Computed values

Formula	System	Theory	Remark	Minimum energy thermochemically required for the reaction at 0 K [eV]
gas-phase dissociative electron attachment e⁻ + Nb(NtBu)(OH)3 → Nb(OH)3⁻ + NtBu	-	B2GP-PLYP-D3(BJ)//ωB97X-D3(BJ)	not checked against measurements; spin-contaminated	5.75
gas-phase DEA reaction GaH₃(AsH₃) + e⁻ → GaH₂(AsH₃)⁻ + H	-	B2GP-PLYP-D3(BJ)//ωB97X-D3(BJ)	not checked against measurements	2.36
the gas-phase dissociative ionization e⁻ + Nb(NtBu)(OH)3 → Nb(NtBu)(OH)2 + OH⁺ + 2 e⁻	-	r2SCAN-D4//ωB97X-D3(BJ)	not checked against measurements	18.01
ionizing electron–CoBr(CO)₂ collision producing CoBr(CO) + CO⁺ + 2e in the gas phase	-	ωB97M-V//ωB97X-D3(BJ)	not checked against measurements	15.06
gas-phase dissociative ionization e⁻ + Sn(NMe2) → Sn⁺ + NMe2 + 2 e⁻	-	B2GP-PLYP-D3(BJ)//ωB97X-D3(BJ)	not checked against measurements	9.67
gas-phase dissociative electron attachment e⁻ + ZnCl(NEtMe) → Zn(NEtMe)⁻ + Cl	-	r2SCAN-D4//ωB97X-D3(BJ)	not checked against measurements	3.27
gas-phase electron-impact dissociative ionization InH₂Cl + e⁻ → Cl⁺ + InH₂ + 2e⁻	-	r2SCAN-D4//ωB97X-D3(BJ)	not checked against measurements	17.19
the gas-phase dissociative electron attachment e⁻ + SiF3(OAc) → SiF3⁻ + OAc	-	PBE0-D3(BJ)//ωB97X-D3(BJ)	not checked against measurements	2.78
gas-phase electron-impact dissociative ionization e + AlCl(OH) → AlCl⁺ + OH + 2e	-	ωB97M-V//ωB97X-D3(BJ)	not checked against measurements	12.49
gas-phase electron-impact dissociative ionization RhFCl + e⁻ → Cl⁺ + RhF + 2e⁻	-	PBE0-D3(BJ)//ωB97X-D3(BJ)	not checked against measurements	16.59
gas-phase electron-impact dissociative ionization SiFBrI + e⁻ → I⁺ + SiFBr + 2e⁻	-	PBE0-D3(BJ)//ωB97X-D3(BJ)	not checked against measurements	11.91
ionizing electron–H₃PO₄ collision producing PO(OH)₂ + OH⁺ + 2e in the gas phase	parent molecule: phosphoric acid	PBE0-D3(BJ)//ωB97X-D3(BJ)	not checked against measurements	17.93